First-principles data

At the DFT (r2SCAN) level, a single H2O inserted into amorphous In-Ga-Zn oxide (3:1:1 cation ratio) as an intact molecule or an OH pair (at a site beside a void where it rests at charge 0 as a whole molecule, with O bonded to In at 2.33 Å, In at 2.59 Å, Fermi level at the conduction band minimum, against water vapour) (remark: a learned potential made the glass; not checked against measurements, and a related check on crystals missed; without dispersion; one site in one model) shows an E^f (q = 0) of -0.80 eV. At the hybrid DFT (HSE06) level, an O vacancy (charge +1; the missing O was bonded to 1 Ga and 2 Zn; nearest metals Ga at 1.6 Å, Zn at 1.9 Å, Ga at 3.0 Å, Zn at 3.2 Å and Ga at 3.7 Å) in InGaZnO₄ (amorphous, low density, 5.53 g/cm³) (remark: not checked against measurements; a learned potential made the glass) shows an E_q − ½(E_(q−1) + E_(q+1)) (> 0: charge state q never stable) of 0.72 eV. At the PBE0-D3(BJ) level, gaseous VCl3(SH) shows a V-Cl internuclear separation (center-ligand) of 2.133 Å, a V-S internuclear separation (center-ligand) of 2.183 Å, an intrinsic atomic orbital partial charge on the central vanadium of 1.10 e and a QTAIM atomic charge q(V) at the central atom of 1.80 e. At the r²SCAN ΔSCF level, an O atom (neighbours Ga at 1.88 Å (which has 5 O), Ga at 2.10 Å (5 O), In at 2.27 Å (6 O), In at 2.36 Å (4 O); 1.99 Å from the defect) at an O vacancy holding one H (charge -1; as H on metal; the missing O was bonded to 1 In, 1 Ga and 2 Zn; nearest metals Ga at 1.5 Å, Zn at 1.9 Å, Zn at 2.6 Å, In at 2.7 Å and Ga at 3.6 Å) in amorphous multicomponent oxide with In, Ga and Zn cations in a mole ratio of 1:3:2 (remark: not checked against measurements; a learned potential made the glass; it may ionize in a larger cell; metals trap two of the electrons, and in HSE06 such forms are almost never as stable as charge +1; without the cell's charged background, about 0.2 eV higher per unit of positive charge) shows an O 1s XPS binding energy shift vs. the mean over O atoms in the defect-free film of -1.13 eV. At the RPBE on r²SCAN+rVV10 geometries level, a wurtzite Al₀.₇₅Sc₀.₂₅N(0001) capacitor with short-circuited W(110) electrodes (8-cation-layer monodomain film, minority cations ordered in zigzag chains, sharp interfaces, bcc W electrodes strained to the film lattice) (remark: the same calculation in r2SCAN+rVV10 missed its lab check; the electrode is strained by up to 6.7%; includes any change in the interface's bonding) shows a change in electron barrier height on polarisation reversal (pointing away from the electrode minus towards it) of -0.86 eV. According to LAK on r²SCAN geometries, an O atom (bonded to 3 In; 2.97 Å from the defect) at an O vacancy holding one H (charge +1; as H on metal; the missing O was bonded to 3 In; nearest metals In at 2.1 Å, In at 2.3 Å, In at 2.5 Å, In at 3.1 Å and In at 3.2 Å) in a-In-Zn-O (cation ratio In:Zn = 5:1) (remark: such values missed their lab check; a learned potential made the glass) has a ¹⁷O quadrupole coupling constant (C_Q) of 3.89 MHz. At the LAK on r²SCAN geometries level, an O atom (bonded to 3 In at 2.03 to 2.14 Å) in amorphous multicomponent oxide with In, Ga and Zn cations in a mole ratio of 10:1:1 (defect-free quenched configuration #3) (remark: such values missed their lab check; a learned potential made the glass) shows a ¹⁷O quadrupole coupling constant (C_Q) of 3.30 MHz. According to r²SCAN+SOC + Boltzmann transport with a constant relaxation time, Cu₂Sb (#129) (DFT-r2SCAN optimised crystal structure) (remark: the same calculation in r2SCAN missed its lab check on Hall coefficients for a constant mean free path) has an initial slope dρ_H/dB of the ordinary Hall resistivity for B ∥ a at 295 K (negative if electron-like) of 1.35 ×10⁻¹⁰ m³/C, a normal Hall coefficient at 295 K in a weak magnetic field parallel to c (negative for n-type conduction) of 1.46 ×10⁻¹⁰ m³/C and an ordinary Hall coefficient R_0 in the weak-field limit at 295 K, averaged over directions (negative for electron-like carriers) of 1.39 ×10⁻¹⁰ m³/C. At the DD-r²SCAN level, a complex of a vacancy on the silicon sublattice and arsenic substituting for silicon in 4H-CSi (most stable configuration on the diffusion path) (remark: a rival form or path lies close; not checked against measurements) shows a trace of the relaxation volume tensor for q = -2, E_F at the VBM of 5.8 Å³ and a V_rel (q = -2, E_F = CBM) of 4.8 Å³. At the PBEsol ΔSCF on r²SCAN geometries level, B on Si's site next to interstitial C in diamond cubic Si (Fd-3m) (charge -1, atom: C with 1 B at 1.48 Å and 2 Si at 1.83 Å, part of the defect) (remark: such values missed their lab check; one k-point can split like atoms by about 0.3 eV) shows a ΔE_B(C 1s) relative to C_Si (q = 0) of -2.51 eV. According to DFT (r2SCAN), (110) face of CsCl-type RuSi with an isolated H adatom in each surface cell (surface cell area 96 Å²) has a mean Ru–H bond distance across the interface between added atoms and substrate of 1.62 Å. According to DFT-LDA, the Co-doped Σ7 (0001) twist grain boundary of hcp Ru (occupying Ru lattice sites, 2.26 solutes per nm²) (remark: the functionals differ on the solute's moment) has a magnetic moment of the Co impurity of 0.00 μB. At the RPBE//r²SCAN+rVV10 level, the removal of one surface atom as AlCl3(g) on initially clean α-Al₂O₃(0001) surface with 2.9 O atoms per nm² each replaced by 2 Cl (simulation cell with a 1.37 nm² cross-section parallel to the surface) (remark: not checked against measurements; an upper bound) shows an E_removal (easiest site found, any ligands from the surface) of 3.26 eV. According to rev-vdW-DF2, solid Al(iPr-amd)3 (molecular crystal, space group R3, 1 formula unit per primitive cell, hypothetical packing copied from the In analogue, an ordered model of a disordered crystal) (remark: this method missed its lab check on differences between like compounds; probably too high, as the crystal has no thermal expansion or disorder) has an entropy change from crystal to vapour at 298 K and a pressure of 1 bar of 262 J/(mol K). According to transition-state theory on optB88-vdW//r²SCAN+rVV10, the reaction MoCp2H2 → C10H11Mo* + H* (by C-H scission; MoCp2H2 = bis(cyclopentadienyl)dihydridomolybdenum) at a full inhibitor layer of bis(dimethylamino)dimethylsilane (bound by SiMe2(NMe2)2 → SiC6H17N2* + ½ H2; 2.0 per nm²) on bare Mo(110) (1.54 nm² cell, gas at 10 Pa) (remark: not checked against measurements; from a constrained structure, not a true saddle; the inhibitors move aside, over an unknown barrier; the top may be a constrained point on the way into the layer; with estimated vibrations) has an Arrhenius activation energy referenced to the adsorbed state at 250 °C of 1.51 eV, a log10 of the first-order rate constant for reaction of the adsorbed species, in s⁻¹, at 250 °C of -2.3, a common logarithm of the rate coefficient for the reverse process (per second) at 250 °C of -4.5 and a log10 γ (γ = reaction probability per collision) at 250 °C of -12.3. According to DFT (r2SCAN), a complex of the oxygen self-interstitial and hydrogen at an interstitial site in A-type La₂O₃ (charge state -1, at the O site with 6 La neighbors at 2.73 Å) (remark: such values missed their lab check) has an initial-state O 1s core-level binding-energy shift relative to the perfect crystal (single atom 1.2 Å from the defect center, lower value of the 2 inequivalent sites at that distance) of -0.31 eV, an initial-state chemical shift of the oxygen 1s binding energy, referenced to the perfect lattice, for the atom with the higher value of 2 distinct kinds lying 1.2 Å from the centre of the defect of -0.20 eV, an initial-state E_B(defective) − E_B(pristine) for O 1s, averaged over 4 atoms 3.1 Å from the defect center of -0.09 eV, an initial-state E_B(defective) − E_B(pristine) for O 1s, averaged over 2 atoms 3.5 Å from the defect center of -0.31 eV and an O 1s binding energy shift relative to defect-free bulk in the initial-state approximation (single atom 4.1 Å from the defect centre) of -0.09 eV. According to r²SCAN ΔSCF on r²SCAN+rVV10 geometries, a Cl atom (bonded to Mo; accepting an H bond from O) of intact adsorbed MoOCl4 on am-HfO₂ with a surface OH concentration of 6.7 per nm² (adsorbed at an areal density of 0.84/nm²) (remark: not checked against measurements; one small patch, and a learned potential made the glass; at best metastable, as a reacted form is lower; a bond of the surface opens) has a Cl 2p3/2 core-level shift (CLS) from the line of Cl bound to Mo in gas-phase MoOCl₄ of -3.11 eV, a Cl 2p3/2 CLS in the initial-state approximation, relative to Cl bonded to Mo in isolated MoOCl₄ molecules of -2.32 eV and a Cl 2p3/2 final-state shift (screening part only) vs. Mo-bonded Cl in MoOCl₄(g) of -0.79 eV. According to PBE0-D3(BJ), the gas-phase reaction Ru(EtCp)(dmpd) + H2O → Ru(EtCp)(OH) + Hdmpd (dmpd: 2,4-dimethylpentadienyl) (remark: not checked against measurements; the saddle lies below the separated products; the barrier from the reactants' complex may be much higher) has an enthalpy of activation at 298 K (one step, relative to separated reactants) of 80.7 kJ mol⁻¹ and an entropy of activation at 298 K and 1 bar (elementary step, from separated reactants) of -159 J/(mol K). At the PW6B95-D3(BJ)//ωB97X-D3(BJ) level, the gas-phase reaction WCl5 + Si(NH2)(OSiH3)3 → W(NH2)Cl4 + SiCl(OSiH3)3 (second reactant: a molecular model of an amino group on oxide; surface modeled: silicon oxynitride) (remark: not checked against measurements; strong spin-orbit coupling is left out) shows a ΔH‡ (298 K, doublet path, vs. separated reactants) of -8.3 kJ mol⁻¹. At the harmonic transition-state theory on optB88-vdW//rev-vdW-DF2 level, the reaction Co(PF3)* → Co* + PF3* on Al/Co-terminated CoAl(110) (remark: the same calculation in rev-vdW-DF2 missed its lab check on barriers; the program warned about an electronic state; the saddle has no imaginary mode on a rigid slab; an earlier saddle may be higher; the saddle is mainly another motion than the bond's breaking) shows a log10 of the reverse rate constant in s⁻¹ at 300 °C, per site at unit coverages of 6.9. According to DFT (r2SCAN), fluorine at the Σ3 (111)[11̄0] symmetric tilt grain boundary in fcc rhodium (solute on a boundary-plane Rh site, areal density one per 0.75 nm²) (remark: this method missed its lab check) has a segregation energy from substitutional solution in bulk rhodium (negative when the solute is bound) of -0.17 eV. At the PBE0-D3(BJ)//ωB97X-D3(BJ) level, the gas-phase dissociative ionization e⁻ + GaMe2(dmae) → GaMe(dmae)⁺ + CH3 + 2 e⁻ (dmae: 2-dimethylaminoethoxo) (remark: not checked against measurements) shows a thermochemical threshold at 0 K of 8.30 eV. According to DFT (r2SCAN), manganese at the coincidence-lattice interface between Ru(0001) and the O-terminated (0001) face of α-quartz SiO₂ (areal solute density 1/0.82 nm⁻², commensurate 13:4 surface cells, θ = 13.9°, ε(SiO₂) = -0.9%, -0.9%) (remark: not checked against measurements; an idealized interface, with no sites tried inside the SiO2) has a min E_seg vs. substitutional solute in bulk Ru (E_seg < 0: segregation favored) of -1.59 eV. According to PBEsol + Boltzmann transport with a constant mean free path, BC₂Sc₂ (#139) (DFT-r2SCAN optimised crystal structure) (remark: the same calculation in r2SCAN missed its lab check; a component's sign depends on the scattering that is assumed) has an initial slope dρ_H/dB of the ordinary Hall resistivity for B ∥ a at 295 K (negative if electron-like) of 0.417 ×10⁻¹⁰ m³/C, a normal Hall coefficient at 295 K in a weak magnetic field parallel to c (negative for n-type conduction) of 1.87 ×10⁻¹⁰ m³/C and an ordinary Hall coefficient R_0 in the weak-field limit at 295 K, averaged over directions (negative for electron-like carriers) of 0.900 ×10⁻¹⁰ m³/C. At the DFT (PBEsol) level, a 2-ML-thick Ru film grown pseudomorphically on Ir(111) (remark: the added element's arrangement is assumed) shows an E_vac − E_F of 4.99 eV. At the r²SCAN+rVV10 level, the reaction Al-N + NH3 → Al-NH2 + H-N of one molecule with one Al-N bond in glassy AlN (at one 1.84 Å bond picked as typical, with the attacked Al bonded to 4 N, and the leaving N to 4 Al at angles of 85°, 126° and 129° to the bond, with the molecule beside it, before it reacts) (remark: a learned potential made the glass; other bonds change too) shows an attacked-Al Bader charge of 2.44 e, an AIM charge on the departing nitrogen atom of -2.38 e, a Bader charge q of the N from the incoming molecule of -1.40 e and a Bader charge q(H) of the transferred atom of 0.40 e. At the DFT (r2SCAN) level, the Si adatom on the Si-terminated (010) surface of CrB-type ZrSi (unreconstructed surface, lowest-energy termination) (remark: this method missed its lab check on pure metals' adatoms) shows an activation energy for migration along [001] of 1.00 eV, an activation energy for diffusion along [001] (formation + migration), stoichiometric crystal at 300 °C of 1.57 eV, a migration energy barrier transverse to [001] of 1.00 eV and a Q_⊥ (E_f + E_m) for diffusion perpendicular to [001], stoichiometric crystal at 300 °C of 1.57 eV. At the transition-state theory on rev-vdW-DF2//r²SCAN+rVV10 level, bis(ethylcyclopentadienyl)ruthenium adsorbed on a full inhibitor layer of trimethoxy(propyl)silane (bound by Si(nPr)(OMe)3 + H* → SiC5H13O2* + CH4O; 1.6 per nm²) on amorphous Ta2O5 with 4.7 OH per nm² (1.27 nm² cell) (remark: not checked against measurements; one patch of a glass that a learned potential made; the slab has a lower form; with estimated vibrations) shows an activation energy for molecular desorption from the Arrhenius equation at 250 °C of 0.73 eV, a log10 k_des (k_des in s⁻¹) for desorption of the intact molecule at 150 °C of 9.5, a log10 k_des (k_des in s⁻¹) for desorption of the intact molecule at 250 °C of 11.2 and a log10 k_des (k_des in s⁻¹) for desorption of the intact molecule at 350 °C of 12.3. According to CCSD(T)//ωB97X-D3(BJ), the vapor-phase conversion of ScBr₃ and BH₃ into ScHBr₂ and BH₂Br by exchange of ligands (remark: not checked against measurements) has a Δ_rH(298 K) of 137.9 kJ mol⁻¹. According to ωB97M-V//ωB97X-D3(BJ), the gas-phase dissociative electron attachment e⁻ + InMe3(OH2) → InMe3⁻ + H2O (remark: not checked against measurements) has a thermochemical threshold at 0 K of 0.19 eV. At the HISS level, V_O near the a-HfO₂/a-InGa₃Zn₂O₈ interface (1.0 Å from interface 1 on the amorphous HfO₂ side) (remark: one site in one model; one charge is only metastable; includes a wider rearrangement of the stack; a lower structure may be missing; the same calculation in HSE06 missed its lab check) shows a (+2/+1) charge transition level above the VBM of amorphous InGa₃Zn₂O₈ of 6.10 eV and a (+2/0) charge transition level above the VBM of amorphous InGa₃Zn₂O₈ of 5.35 eV. At the rev-vdW-DF2 level, (CH₃)₃CNH surface species on an MoSi₂(112) slab (tetragonal, Si-terminated) shows a shortest N-Si distance (adsorbate N, surface Si) of 1.73 Å, a longest C–C bond in the adsorbed species of 1.54 Å and a d(C–N) in the adsorbate of 1.48 Å.